{"formula": "Ga₂In₃B₂As₇", "sg": "R3m", "case": "on the lattice of In3Ga2B2P7", "xc": "r²SCAN", "mean distance to the nearest neighbour [Å]": 2.259, "mean distance from the As site to its first shell of neighbours [Å]": 2.333}
{"formula": "Rb4RhO4", "sg": "C2/m", "xc": "HSE", "remark": "doubtful", "hole mass (harmonic mean over directions) [m_e]": 5.160}
{"formula": "CdNi₂Ba", "sg": "R3̄m", "case": "on the lattice of BaRh2Cd", "xc": "PET-OMat-S (machine-learned potential)", "lowest optical phonon at the zone centre (negative if imaginary) [cm⁻¹]": 40.44}
{"formula": "CaO4Br2", "sg": "Ccce", "xc": "r2SCAN+rVV10", "calculated smallest direct gap [eV]": 2.449}
{"formula": "SnCdTe₂", "sg": "R3̄m", "xc": "HSE", "calculated band gap [eV]": 0.0}
{"formula": "Sn₃S₂Se", "sg": "Immm", "xc": "HSE", "calculated band gap [eV]": 0.0}
{"formula": "Mn₄CdMgTe₆", "sg": "P3m1", "xc": "HSE", "remark": "not the ground state", "largest spin moment on one atom [μB]": 4.555}
{"formula": "rock-salt zinc(II) oxide", "sg": "Fm3̄m", "xc": "SCAN", "calculated band gap [eV]": 1.5, "lab value": "ZnO (wurtzite, P63mc): band gap 3.37 eV (bulk)"}
{"formula": "CuLaO₂", "sg": "P6₃/mmc", "case": "+1% biaxial strain in the (0001) plane", "xc": "PBEsol+D3(BJ)", "energy relative to the unstrained cell [meV/atom]": 1.751, "mean in-plane stress, positive in tension [GPa]": 1.744}
{"formula": "NiRuCa₂Ge₂", "sg": "P4̄m2", "xc": "GGA-PBEsol", "resistivity at 300 K [μΩ cm]": 35}
{"formula": "Pd₇Ti", "sg": "Fm3̄m", "case": "+3% biaxial strain in the (001) plane, other dimensions held", "xc": "r²SCAN", "density of states within about 0.2 eV of the Fermi level [states/eV per atom]": 1.040, "energy relative to the unstrained cell [meV/atom]": 30.20, "mean in-plane stress, positive in tension [GPa]": 10.06}
{"formula": "Al₄ZnCa", "sg": "F4̄3m", "xc": "PET-OMAD-S (machine-learned potential)", "remark": "without LO-TO splitting", "top optical phonon [cm⁻¹]": 406}
{"formula": "HfZr2Se3Te3", "sg": "P3m1", "case": "at 3 GPa", "xc": "rVV10", "volume [Å³ per atom]": 26}
{"formula": "CuNiTa", "sg": "P6̄m2", "xc": "HSE", "elastic constant C13 [GPa]": 110.8, "elastic constant C33 [GPa]": 396.6, "elastic constant C44 [GPa]": 47.51, "Poisson's ratio (Hill average)": 0.346, "longitudinal speed of sound in a polycrystal [km/s]": 4.809, "transverse speed of sound in a polycrystal [km/s]": 2.331}
{"formula": "InYSTe", "sg": "R3m", "xc": "GGA-PBEsol", "static permittivity": 25}
{"formula": "In₂Au₂SeS₃", "sg": "Cm", "xc": "r²SCAN", "energy of formation [eV per atom]": -0.5}
{"formula": "ReTiSeTe₃", "sg": "P3m1", "case": "on the lattice of TiZrSeTe3", "xc": "r2SCAN+rVV10", "calculated band gap [eV]": 0.0}
{"formula": "PtSb2", "sg": "Fm-3m", "xc": "HSE03", "lowest optical phonon at the zone centre (negative if imaginary) [cm⁻¹]": 108.4}
{"formula": "AlTaSeCl₄", "sg": "C2", "xc": "r2SCAN+SOC", "volume [Å³ per atom]": 30}
{"formula": "Al₄Pd₃Ir", "sg": "P4/mmm", "xc": "GGA-PBEsol", "density of states within about 0.2 eV of the Fermi level [states/eV per atom]": 0.280}
{"formula": "2H-AuAlO2", "sg": "P63/mmc", "xc": "r2SCAN-L", "calculated smallest direct gap [eV]": 2.158}
{"formula": "ZnBaS₂O₈", "sg": "R3̄", "xc": "RPA@r2SCAN", "energy of formation [eV per atom]": -2.0}
{"formula": "Y₄AsBi₃", "sg": "Cmmm", "xc": "DFT-LDA", "volume [Å³ per atom]": 28}
{"formula": "HfCuNiAl", "sg": "F-43m", "xc": "TPSS", "volume [Å³ per atom]": 14}
{"formula": "ZrAg₃LiSe₄", "sg": "P4̄3m", "xc": "GGA-PBEsol", "elastic constant C44 [GPa]": 11.55, "Poisson's ratio (Hill average)": 0.315, "longitudinal speed of sound in a polycrystal [km/s]": 3.198, "transverse speed of sound in a polycrystal [km/s]": 1.661, "elastic Debye temperature [K]": 188.8}
{"formula": "NiHfSi₂", "sg": "P4/nmm", "xc": "r2SCAN+SOC", "calculated band gap [eV]": 0.0}
{"formula": "PbPtPO₆", "sg": "P312", "xc": "MACE-MPA-0 (machine-learned potential)", "bulk modulus [GPa]": 88}
{"formula": "InPdF3", "sg": "Pm-3m", "xc": "r²SCAN", "highest zone-centre vibration of the computed cell [cm⁻¹]": 451.0}
{"formula": "β-lead(IV) oxide", "case": "-0.75% uniaxial strain along [100]", "xc": "r²SCAN", "energy relative to the unstrained cell [meV/atom]": 0.148, "uniaxial stress, positive in tension [GPa]": -0.460}
{"formula": "GaPS2TeSe", "sg": "P1", "xc": "SCAN+rVV10", "energy of formation [eV per atom]": -0.3}
{"formula": "Ga₃RuMg₂", "sg": "R3̄m", "xc": "r²SCAN", "resistivity at 300 K [μΩ cm]": 31}
{"formula": "Al₄CdMgO₈", "sg": "F4̄3m", "xc": "vdW-DF2", "elastic Debye temperature [K]": 638.1}